[DFT-r2SCAN] CaF2 (Fm-3m), La on Ca's site next to a vacancy of Ca, in its lowest form at each charge (remark: not checked against measurements): relaxation volume (charge -1, Fermi level at the valence band top) = 20.2 Å³, relaxation volume (charge -1, Fermi level at the conduction band bottom) = 9.5 Å³, slope of the formation energy with tensile biaxial strain in the (001) plane (charge -1, Fermi level at the valence band top, minimum over orientations) = -171 meV/%, slope of the formation energy with tensile biaxial strain in the (001) plane (charge -1, Fermi level at the valence band top, maximum over orientations) = -145 meV/%, slope of the formation energy with tensile strain under uniaxial stress along [110] (charge -1, Fermi level at the valence band top, minimum over orientations) = -46 meV/%, slope of the formation energy with tensile strain under uniaxial stress along [110] (charge -1, Fermi level at the valence band top, maximum over orientations) = -30 meV/%
[r²SCAN+rVV10] SiO2(101) (α-cristobalite, 4.9 single silanols/nm²), band of the rock of CH3 bonded to N (mixed with the antisymmetric N-C stretch of CH3 bonded to N; the 4th highest in wavenumber of 4 such; 4 modes per cell) at the reacting site after the step O-H* + SiMe2(NMe2)2 → O-SiMe(NMe2)2* + CH4, 1.6 nm² cell (remark: such values missed their lab check in r2SCAN+rVV10; the product may have lower forms): harmonic wavenumber of the band's lowest mode = 1076 cm-1, harmonic wavenumber of the band's highest mode = 1117 cm-1
[optB86b-vdW on r²SCAN geometries] RuSi (#221), interstitial Ni atom (Ni(i)) (remark: not checked against measurements): solution energy (against bulk Ni) = 5.23 eV
[r²SCAN on r²SCAN+rVV10 geometries] bare (010) β-Ga2O3, intact adsorbed iPrOH, coverage 0.73 per nm² (remark: the surface is metastable, as it has a lower form): shift of the vacuum level by the adsorbate (relative to the adsorbate-free surface) = -0.72 eV
[HSE06 on r²SCAN+rVV10 geometries] Ca/Hf co-substituted wurtzite GaN with cation-site fractions of 16.7% Ca and 16.7% Hf, (0001) film at +2% biaxial strain, one quasi-random Ga32Ca8Hf8N48 cell, uniform polarization reversal through the layered hexagonal structure: calculated band gap (at the transition state) = 2.47 eV
[r²SCAN+rVV10] (001)-oriented SrRuO3/P4mm-PbTiO3/SrRuO3 heterostructure with RuO2-terminated electrodes under short-circuit boundary conditions, 17 cation planes thick, ending in PbO, cubic perovskite SrRuO3 strained to fit the film, abrupt single-domain model, with Ca in place of all the outermost cations at its top interface, polarized toward the top interface, at the interface that the polarization points away from (remark: not checked against measurements): areal density of contacts from the film's O to the electrode's Ru = 6.6 per nm², shortest length of contacts from the film's O to the electrode's Ru = 1.94 Å, mean length of contacts from the film's O to the electrode's Ru = 1.94 Å
[r²SCAN ΔSCF] zinc-blende AlAs (F-43m), Cu on Al's site, charge -2, atom: Al with 4 As at 2.41 to 2.48 Å, 4.0 Å from the defect (remark: such values missed their lab check, which had only other elements; one k-point can split like atoms by about 0.3 eV): core-level Al 2p binding-energy shift (relative to the perfect crystal) = -0.75 eV, initial-state part of the Al 2p shift (relative to the perfect crystal) = -0.73 eV, final-state (screening) part of the Al 2p shift (relative to the perfect crystal) = -0.02 eV
[LAK on r²SCAN geometries] amorphous mixed oxide of indium, gallium and zinc in the atomic proportions 10:1:1, O atom (bonded to 3 In and 1 Zn; 3.83 Å from the defect) at interstitial H (charge +1; as a hydroxyl; nearest metals In at 2.6 Å, Ga at 2.7 Å, In at 2.7 Å, In at 3.3 Å and In at 3.4 Å) (remark: such values missed their lab check; a learned potential made the glass; includes a lasting rearrangement of the glass): quadrupole coupling C_Q of ¹⁷O = 2.33 MHz
[ωB97X-D3(BJ)] encounter complex in the gas-phase protolytic reaction of Ta(NH2)2Br3 with NH3 yielding Ta(NH2)3Br2 and HBr, singlet: H-Br distance (bond that the reaction forms) = 2.91 Å, H-Br Mayer bond order (bond that the reaction forms) = 0.00
[rev-vdW-DF2] Pt(CO)* → Pt* + CO* on the Pt(111) surface (remark: this method puts whole depositions too far uphill): reaction energy (each species adsorbed separately) = 0.27 eV
[DFT-r2SCAN] rhombohedral BaTiO3, interstitial Ta atom (Ta(i)) (remark: the guest may have taken a host atom's site): distance from the Ta atom to its nearest neighbour, O (charge +5) = 1.87 Å, distance from the Ta atom to its nearest neighbour, O (charge +4) = 1.92 Å
[harmonic transition-state theory on RPBE//rev-vdW-DF2] reaction Ti(CH3NCH2)* → Ti* + CH3NCH2* on Si/Ti-terminated C54-TiSi2(131) (axes a < b < c) (remark: no saddle was found on the path): log10 of the forward rate constant in s⁻¹ (200 °C) = 5.0, log10 of the forward rate constant in s⁻¹ (300 °C) = 6.5, log10 of the forward rate constant in s⁻¹ (400 °C) = 7.5, log10 of the backward rate constant in s⁻¹ (300 °C, per site at unit coverages) = 12.6
[binary-encounter-Bethe (BEB) theory on G0W0 levels//ωB97X-D3(BJ)] gaseous TiCl4(OH2), name: aquatetrachlorotitanium (remark: not checked against measurements): total electron-impact ionization cross section at 12 eV = 0.205 Å², total electron-impact ionization cross section at 15 eV = 2.72 Å², total electron-impact ionization cross section at 20 eV = 7.45 Å², total electron-impact ionization cross section at 30 eV = 13.7 Å², total electron-impact ionization cross section at 50 eV = 18.6 Å², total electron-impact ionization cross section at 70 eV = 19.5 Å²
[rev-vdW-DF2//r²SCAN+rVV10] hydroxylated monoclinic ZrO2(001), with 7.5 bridging OH per nm², reaction O-H* + O-Hf(C5H5)(NMe2)2* → (O)2Hf(C5H5)(NMe2)* + HNMe2 (later ligand exchange; following O-H* + HfCp(NMe2)3 → O-Hf(C5H5)(NMe2)2* + HNMe2; the grafted Hf is bonded to two O and one OH of the surface), 1.07 nm² cell (remark: r2SCAN+rVV10 missed its lab check on barriers; the path ends above the lowest product, and the step's own rise may be far lower): overall barrier (largest rise from any state to a later one, desorption included) = 0.79 eV
[harmonic transition-state theory on RPBE//rev-vdW-DF2] the reaction C2H6* → 2 CH3* on Al-terminated NiAl(100): log10 of the forward rate constant in s⁻¹ (200 °C) = -9.3, log10 of the forward rate constant in s⁻¹ (300 °C) = -5.4, log10 of the forward rate constant in s⁻¹ (400 °C) = -2.7, log10 of the backward rate constant in s⁻¹ (300 °C, per site at unit coverages) = -12.7, log10 of the reaction probability per collision from the gas (300 °C) = -19.8
[DFT-PBEsol] Si(100)-(2×1), with one H on each dimer atom, band of the Si-H stretch of SiH bonded to three Si (2 modes per cell) at the reacting site after the step Si-H* + CoCp2 → Si-C5H5* + CoH(C5H5), 1.2 nm² cell (remark: not checked against measurements; the product may have lower forms): infrared intensity (per cell, field normal to the surface) = 18 km/mol